Computed values

Fe3Ir (Fm-3m), neutral iron-on-iridium antisite (FeIr), supercell size: 32 atoms by mBEEF → N(E) within ~0.4 eV of E_F 0.616 states/eV per atom, degree of spin polarisation around E_F -23.94 %, net magnetic moment of the simulation cell (spin only) 77 μB, largest atomic spin magnetic moment 2.980 μB
Co3Pd (I4/mmm) by GGA-PBEsol → formation energy 0.08 eV/atom